DFT results

ordered InSe0.75S0.25 [R3m, No. 160], under 2 GPa by r2SCAN+D3(BJ) (remark: without LO-TO splitting) → ω_max(Γ) 278 cm-1
BaLaAl2Ge2 [P-3m1, No. 164] by DFT (PBEsol) → basal-plane ρλ 20.01 10⁻¹⁶ Ω m², ρλ along the c-axis 38.28 10⁻¹⁶ Ω m², Hill-averaged Poisson ratio 0.199, vL (polycrystal) 4.810 km/s, vt (polycrystal) 2.947 km/s, Debye temperature ΘD from the average sound velocity 331.2 K
Pd2GaSi [P4/mmm, No. 123] by DFT (r2SCAN) → ΔEf -0.40 eV/atom
Ag2HgGeS3Se [Cm, No. 8] by PET-OMat-S+D3(BJ) (machine-learned potential) → cell volume per atom 23.5 Å^3/atom